Calculated properties

formula; system; method; remark; log10 of the reaction probability per collision from the gas (300 °C, if the layer doesn't block it)
reaction HCOOH* → HCO* + OH* on Ru(0001) precovered with 1.3 dmbd per nm²; 1.59 nm² cell, dmbd: 2,3-dimethylbutadiene; harmonic transition-state theory on r²SCAN+rVV10//rev-vdW-DF2; "the same calculation in rev-vdW-DF2 missed its lab check on clean surfaces' barriers; any barrier to entering the layer is left out"; 0.0